First-principles data

| Crystal | Symmetry | Case | Method | Remark | Result |
|---|---|---|---|---|---|
| Zr6Fe3Al8Ni | C2 | close pair | PBEsol | not the ground state; doubtful | density of states within about 0.4 eV of the Fermi level 0.898 states/eV per atom |
| Ti3CrCN3 | #160 | - | HSE06 | - | density of states within about 0.4 eV of the Fermi level 0.218 states/eV per atom; spin polarisation near the Fermi level -30.74 %; largest spin moment on one atom 2.436 μB |
| BaAu8Cu4 | #12 | Ag_Au (14-fold site), 1 out of 16 | PBEsol | - | density of states within about 0.4 eV of the Fermi level 0.258 states/eV per atom |
| Sn5Te6 | #12 | - | HSEsol | - | density of states within about 0.4 eV of the Fermi level 0.454 states/eV per atom |